Formula & Symmetry & System & Theory & Remark & Result \\
\hline
In-Ga-O in the amorphous phase (In:Ga at. ratio 3:1) & - & O atom (bonded to 2 In and 2 Ga; 3.67 Å from the defect) at interstitial H (charge -1; as H on metal; nearest metals In at 1.8 Å, In at 2.1 Å, In at 2.3 Å, In at 2.8 Å and In at 3.5 Å) & r2SCAN & such values missed their lab check; a learned potential made the glass; usually not the lowest form at this charge & C_Q(¹⁷O) 2.92 MHz; η$_Q$ 0.69 \\
an In dangling bond (backed by two P and one O) near the interface of Al2O3 on In-terminated InP(001) & - & 0.4 Å into the InP from interface 2, the lower cation-terminated (001) face of InP against Al2O3, total charge 0, reaction: In• + HCl → In-Cl + H & r2SCAN + harmonic transition-state theory & one path at one site in one model; the released atom ends up bonded, not free; may include a change elsewhere in the stack; only H's modes are counted; no tunnelling; not checked against measurements & deuterium kinetic isotope effect (k$_H$/k$_D$) on the forward rate constant at 125 °C 2.7; deuterium kinetic isotope effect (k$_H$/k$_D$) on the forward rate constant at 400 °C 1.9; hydrogen-to-deuterium isotope effect on the backward reaction rate at 125 °C 3.4; hydrogen-to-deuterium isotope effect on the backward reaction rate at 400 °C 2.1 \\
amorphous In-Zn oxide (In:Zn = 5:1) & - & O atom (bonded to 3 In and 1 Zn; 3.09 Å from the defect) at an O vacancy holding two H (charge +2; as one H on metal and a hydroxyl; the missing O was bonded to 3 In; nearest metals In at 1.9 Å, In at 2.2 Å, In at 2.7 Å, In at 3.1 Å and In at 3.3 Å) & r2SCAN & not checked against measurements; a learned potential made the glass; without the cell's charged background, about 0.2 eV higher per unit of positive charge; with the core hole its sign may differ & initial-state contribution to the O 1s binding energy shift from the average over O atoms in the defect-free film 0.41 eV; defect-induced initial-state shift in the O 1s binding energy of the same atom 0.09 eV \\
HfZrO$_4$ (HZO) & No. 7 & oxygen divacancy ($\mathrm{V_{O}}$–$\mathrm{V_{O}}$), O sites coordinated by 2 Hf + 2 Zr (mean bond 2.19 Å) and by 2 Hf + 2 Zr (mean bond 2.19 Å), magnetic moment 1 μB for q = +1 and 0 μB for q = 0, q = +1 in its metastable geometry & DD-r2SCAN & such values missed their lab check & E(q = +1, R$_{eq}$ of q = 0) − E(q = +1, R$_{eq}$ of q = +1) 0.77 eV; S (q = +1, from the q = 0 geometry) 24; accepting-mode phonon energy ħΩ for charge state +1, along the +1/0 configuration coordinate 24 meV; E(q = 0, R$_{eq}$ of q = +1) − E(q = 0, R$_{eq}$ of q = 0) 0.81 eV; S (q = 0, from the q = +1 geometry) 24; accepting-mode phonon energy ħΩ for charge state 0, along the +1/0 configuration coordinate 25 meV \\
short-circuited ZrN(111)/Zn$_{0.67}$Mg$_{0.33}$O(0001)/ZrN(111) capacitor with a wurtzite film and Zr-terminated electrodes & - & thickness: 8 cation planes, alloy ordering: zigzag chains of the minority cation, electrodes: B1 ZrN strained to the film, domain state: single & r2SCAN+rVV10 & not checked against measurements; an interface reacted; carriers spilled into the film in r2SCAN+rVV10, so barriers and fields reflect a pinned band edge, not the interface & internal electric field along the film normal (positive along the polarization) -4.8 MV/cm \\
C$_2$H$_5$ on PF$_3$/Mo(110) at a precoverage of 3.6 PF$_3$/nm² & - & slab cell with a surface area of 1.12 nm² & optB88-vdW//rev-vdW-DF2 & the same calculation in rev-vdW-DF2 missed its lab check on clean surfaces & ΔE$_{form}$ (ref. CH$_4$(g) and H$_2$(g)) 0.25 eV; change in adsorption energy relative to the clean surface (positive = weaker binding) -0.24 eV \\
amorphous In-Ga-Zn oxide (In:Ga:Zn = 1:4:1) & - & O atom (bonded to 2 Ga and 1 Zn; 3.08 Å from the defect) at an O vacancy with one H 2.5 Å away (charge +1; as H on metal; the missing O was bonded to 3 Ga; the metals nearest to the vacant site are Ga at 1.8 Å, Ga at 2.2 Å, Ga at 2.3 Å, Zn at 2.8 Å and Ga at 3.1 Å) & HSE06 on r2SCAN geometries & such values missed their lab check; a learned potential made the glass & C_Q(¹⁷O) 4.75 MHz \\
reaction CH$_2$NC* → CH$_2$* + CN* on Al/Cu-terminated η2-CuAl(001) (axes b < c < a) & - & - & rev-vdW-DF2 & - & breaking N-C bond distance at the TS 2.19 Å; imaginary frequency of the transition state (magnitude, rigid slab) 320 cm⁻¹; q$_{Bader}$(ads) at the TS -1.77 e; E$_{ZPE}$(TS) − E$_{ZPE}$(IS) -0.13 eV \\
interstitial H in amorphous In-Ga-Sn oxide (In:Ga:Sn = 4:1:1) & - & - & HSE06 (relaxed in HSE06) & a learned potential made the glass; not checked against measurements; some of its traps are shallow in r2SCAN, and may ionise in a larger cell & site-to-site spread (1σ) in the energy of an OH group next to two trapped electrons, referenced to the hydride, for charge state -1 0.48 eV \\
the reaction CNH* → CN* + H* on Si-terminated IrSi(011) (axes b < a < c) precovered with 15.3 Si per nm² & - & 1.57 nm² cell & RPBE//rev-vdW-DF2 & the surface itself rearranges; an adsorbed state may be short-lived; the barrier may be far too high, as the path may not begin at the reactant's lowest pose; the layer is metastable & energy barrier for the surface reaction from the adsorbed initial state 0.73 eV \\
Cl-terminated Si$_{0.5}$Ge$_{0.5}$(100)-(2×1) (one Cl per dimer atom) & - & surface Si atom (bonded to Cl and 2 Ge, and to O of the adsorbate; 2.0 Å below the adsorbate-free surface's top heavy atom) beside reacted RuO4 (split into O2Ru (on Ge and Si), O (on Ge and Si) and O (on Si)), coverage 0.82 × 10¹⁴ cm⁻² & r2SCAN on r2SCAN+rVV10 geometries & one random arrangement of the alloy; other products may be lower & ground-state partial charge on Si from Bader analysis 1.90 e; final-state partial charge on Si from Bader analysis, including the charge of the core hole 1.22 e \\
monoclinic hafnia & No. 14 & phosphorus-for-oxygen substitution ($\mathrm{P_{O}}$), O site with CN = 3, charge q = +1, P off-site after optimization, akin to a close interstitial–vacancy pair, carrier scattering excluded, defect conc. 1E20/cm³ & r2SCAN + T-matrix and Boltzmann transport & this method missed its lab check on dopants that give free carriers; the host's anharmonic force constants fit less well than usual & mean rate of pure mass-difference scattering of phonons by defects at 1.5 THz 0.0093 ns⁻¹; mean rate of pure mass-difference scattering of phonons by defects at 2 THz 0.029 ns⁻¹; mean rate of pure mass-difference scattering of phonons by defects at 3 THz 0.22 ns⁻¹; mean rate of pure mass-difference scattering of phonons by defects at 4 THz 2.1 ns⁻¹; mean rate of pure mass-difference scattering of phonons by defects at 6 THz 14 ns⁻¹; mean rate of pure mass-difference scattering of phonons by defects at 8 THz 27 ns⁻¹ \\
rhombohedral LAO & - & niobium-for-lanthanum substitution ($\mathrm{Nb_{La}}$), optimal growth conditions for doping, Nb at -0.66 eV and La at -3.74 eV on a chemical-potential scale where the pure elements are 0 & r2SCAN with HSE06 band edges & not checked against measurements & E$_f$(q = +2, E$_F$ = E$_{VBM}$) -3.31 eV; E$_f$(q = +1, E$_F$ = E$_{VBM}$) -0.52 eV; E$_f$(q = 0, E$_F$ = E$_{VBM}$) 2.90 eV; E$_f$(q = -1, E$_F$ = E$_{VBM}$) 7.80 eV; midgap formation energy 2.00 eV \\
tetragonal Al$_2$SbAs & No. 115 & calcium-for-aluminum substitution ($\mathrm{Ca_{Al}}$), ordered structure, atoms exchanged with the bulk elements & HSE06 & not converged with the cell's size; a lower state may be missing; not checked against measurements & E$_f$(q = 0, E$_F$ = E$_{VBM}$) 0.61 eV \\
formation of Ni(SiCl$_3$)Cl from NiCl$_2$ and SiCl$_2$ via gas-phase insertion & - & - & ωB97M-V//ωB97X-D3(BJ) & this method missed its lab check on transition metals' reaction enthalpies; an atom bridges the metal and another atom in the product & enthalpy of reaction at 298 K -124.9 kJ/mol; free enthalpy of reaction Δ$_r$G at 100 °C and 1 bar -62.7 kJ/mol; free enthalpy of reaction Δ$_r$G at 200 °C and 1 bar -45.8 kJ/mol; free enthalpy of reaction Δ$_r$G at 300 °C and 1 bar -29.1 kJ/mol; free enthalpy of reaction Δ$_r$G at 400 °C and 1 bar -12.5 kJ/mol \\
pristine (0001) facet of hexagonal-phase La$_2$O$_3$ & - & Cl atom (in Cl4Si2; bonded to Si; one of 2 alike) of reacted Si2Cl6 (split into Cl4Si2 (on La and O) and 2 × Cl (on La)), coverage 0.83 × 10¹⁴ cm⁻² & r2SCAN ΔSCF on r2SCAN+rVV10 geometries & not checked against measurements; other products may be lower; a little less sure, as it converged slowly & Cl 2p3/2 binding energy shift relative to Cl bonded to Si in gas-phase Si$_2$Cl$_6$ -2.27 eV; electronic relaxation part of the chlorine 2p3/2 XPS shift, referenced to Cl attached to Si in Si$_2$Cl$_6$ vapour -0.95 eV \\
an extra Ti atom in amorphous SiOₓ with x = 1.5 & - & charge 0, mean over cells & r2SCAN & the glass is a bond-switching model & total spin moment at the initial state (IS) of the hop 2 μB; shortest interatomic distance to Ti in the initial state of migration 1.86 Å; distortion energy of the amorphous matrix in the initial state of migration 4.46 eV \\
Ga–P bond oxidation in Ga(OH)$_2$(H$_2$O)-PH$_2$ (GaP cluster model) by aqueous Cl$_2$ & - & multistep oxidation in 1 M etchant with 3 extra explicit solvent waters & PBE0-D3(BJ)/SMD//B3LYP-D4 & this method missed its lab check; in ωB97M-V/SMD it lies below a neighboring minimum, so is no barrier from that side; includes the metal's uptake of water; the metal may hold too few waters & Gibbs free energy change ΔG on going from the separated reactants to the second TS (Ga–P scission) at 25 °C -213.5 kJ/mol \\
AlF$_3$ (aluminium fluoride) & - & Al recoil, α-AlF$_3$ structure, struck atom bonded to 6 F, 176-atom cell, T = 0 K, recoil along [1 -0.14 -0.86 -0.18] (four-index hexagonal axes), 22° off the nearest bond vector, passing 0.5 Å from the F atom 4.1 Å ahead & r2SCAN molecular dynamics & - & maximum PKA displacement at a recoil energy of 11.9 eV 0.98 Å; maximum PKA displacement at a recoil energy of 17.2 eV 1.46 Å; maximum PKA displacement at a recoil energy of 20.6 eV 2.05 Å; maximum PKA displacement at a recoil energy of 24.8 eV 2.35 Å; maximum PKA displacement at a recoil energy of 29.7 eV 2.65 Å; maximum PKA displacement at a recoil energy of 35.7 eV 3.22 Å \\
MgO & Fm-3m & C on O's site next to a vacancy of O, in the lowest form on its migration path & PBEsol & a rival form or path lies close; not checked against measurements & lowest principal value of the force dipole tensor at defect charge q = -2, Fermi level at the top of the valence band (positive when it dilates the crystal) 15.9 eV; intermediate principal double-force moment of the defect (elastic dipole, positive = expansive), charge -2, Fermi level at the top of the valence band 17.5 eV; largest principal elastic dipole component, q = -2, Fermi level referenced to and set at the VBM (positive sign for lattice dilation) 17.9 eV \\
α-cristobalite SiO2(101) with 4.9 single silanols per nm² & - & band of the O-H stretch of weakly hydrogen-bonded OH bonded to Si (the higher in wavenumber of 2 such; 2 modes per cell) at the reacting site before the step O-H* + Hf(MeCp)2Me(OMe) → O-Hf(MeCp)Me(OMe)* + MeCpH, 1.6 nm² cell & PBEsol & not checked against measurements & per-cell infrared absorption intensity for light polarized normal to the surface 3.4 km/mol \\
3C-silicon carbide & - & silver-for-silicon substitution ($\mathrm{Ag_{Si}}$), 3C polytype, charge -2, spin 1/2, about C3v symmetry, nucleus: Si with 4 C at 1.82 to 1.90 Å, 4.97 Å from the atom with the most spin, mean of 3 alike & DD-PBE0 on HSE06 geometries & - & spin-up minus spin-down electron count in the atom's Voronoi cell 0.014 electrons \\
clean AlN(10-10) & - & surface N atom (bonded to 3 Al, and to Ga of the adsorbate; 0.1 Å above the adsorbate-free surface's top heavy atom; one of 2 alike) beside reacted GaEt3 (split into C4H10Ga (on Al and N) and C2H5 (on Al)), coverage 1.08 × 10¹⁴ cm⁻² & r2SCAN+rVV10 & other products may be lower & shortest N–Al bond length 1.83 Å; longest N-Al bond distance 1.92 Å; nitrogen–gallium bond distance to the adsorbate 2.06 Å \\
Ru(0001) with no preadsorbed species & - & band of the antisymmetric N-C stretch of CH3 bonded to N (mixed with the rock of CH3 bonded to N; the lower in wavenumber of 2 such; 2 modes per cell) at the reacting site after the step Ta(NMe2)5 → Ta(NMe2)4* + NMe2*, 1.0 nm² per periodic cell & PBEsol & another conformer than in r2SCAN+rVV10; the product may have lower forms & d$_{avg}$ of the bonds involved in the stretching mode 1.456 Å \\
In-Ga-O in the amorphous phase (In:Ga at. ratio 2:1) & - & O atom (bonded to 3 In and 1 Ga; to 2 In and 1 Ga without the defect; 2.65 Å from the defect) at an O vacancy holding one H (charge -1; as H on metal; the missing O was bonded to 1 In and 2 Ga; nearest metals In at 1.7 Å, Ga at 1.9 Å, Ga at 2.4 Å, In at 3.2 Å and Ga at 3.4 Å) & r2SCAN & not checked against measurements; a learned potential made the glass; it may ionize in a larger cell; metals trap two of the electrons, and in HSE06 such forms are almost never as stable as charge +1; without the cell's charged background, about 0.2 eV higher per unit of positive charge; with the core hole its sign may differ & initial-state contribution to the O 1s binding energy shift from the average over O atoms in the defect-free film 0.11 eV; defect-induced initial-state shift in the O 1s binding energy of the same atom 0.07 eV \\
bare Cu(111) & - & N atom (bonded to 2 H and Si, and to Cu of the surface) of intact adsorbed SiMe3(NH2), coverage 1.14 per nm² & r2SCAN ΔSCF on r2SCAN+rVV10 geometries & its lab check passed, but had no case like this & E$_B$(N 1s) (E$_F$ = 0, calibrated to one experimental line) 398.91 eV \\
amorphous Al$_2$O$_3$ bearing 7.2 fluorine atoms per square nanometer & - & C atom (bonded to 3 H and Al; one of 2 alike) of intact adsorbed AlMe2(OiPr), coverage 0.90 × 10¹⁴ cm⁻² & HSE06 ΔSCF on r2SCAN+rVV10 geometries & not checked against measurements; one small patch, and a learned potential made the glass; the surface is metastable, as it has a lower form; a bond of the surface opens & C 1s binding energy shift relative to C bonded to 3 H and Al in gas-phase AlMe2(OiPr) -0.45 eV \\
S diffusion along the coincidence interface of Ir(111) with bcc Ta(110) & - & CSL-type match of 6:5 surface cells, in-plane rotation 19.5°, Ta strain 0.8% and -1.3% & r2SCAN & this method missed its lab check; an idealized interface & energy difference between substitutional S and the most stable state of S there 0.20 eV \\
polar orthorhombic (Pca21) ZrO$_2$ with Al on 3.12% of the cation sites and Cl on 1.56% of the anion sites & - & fully relaxed (zero stress), one Zr$_{31}$AlO$_{63}$Cl SQS realization, single ferroelectric domain, Voigt axes 1 ∥ long lattice vector and 3 ∥ P counted from fluorite & PBEsol & not checked against measurements & C$_{44}$ 80 GPa; C$_{55}$ 73 GPa; C$_{66}$ 110 GPa \\
a shorted capacitor of polar (Pca21) Hf0.5Zr0.5O2 (001) between Cr(110) electrodes & - & 8 cation planes thick, ordered alloy, bcc Cr strained to fit the film, abrupt single-domain model, polarization counted from cubic fluorite & r2SCAN+rVV10 & not checked against measurements; the electrode is strained by up to 5.4% & out-of-plane zero-field polarization of the structure at the film center, relative to cubic fluorite 57.1 μC/cm2; D at the film center 57.9 μC/cm2; out-of-plane strain at the film center relative to bulk with the same in-plane lattice parameters -0.3 % \\
reaction of adsorbed Ir(acac)3 with adsorbed O to Ir(acac)2* + CH$_3$C(O)$_2$CHC(CH$_3$)O* on Ir(100) & - & acac: acetylacetonate & harmonic transition-state theory on rev-vdW-DF2 & this method missed its lab check on barriers; the saddle is only one stage's, and another may be higher; DFT didn't follow the whole path & log10 of the site-normalized forward rate constant in s⁻¹ at unit coverages, 200 °C -2.8; log10 of the site-normalized forward rate constant in s⁻¹ at unit coverages, 300 °C 0.1; log10 of the site-normalized forward rate constant in s⁻¹ at unit coverages, 400 °C 2.1; lg(k$_{rev}$/s⁻¹) at 300 °C, site-normalised, unit coverages -16.6 \\
hexagonal TaN (tantalum mononitride) & No. 187 & V_N–Br complex, Br neighbouring 6 Ta and 8 N, vacancy creation included, Br from HBr precursor giving off H$_2$, N removed to its elemental phase & r2SCAN+rVV10 on rescaled r2SCAN geometries & not checked against measurements & heat of solution without zero-point correction 8.88 eV; dissolution energy with r2SCAN zero-point correction 8.91 eV \\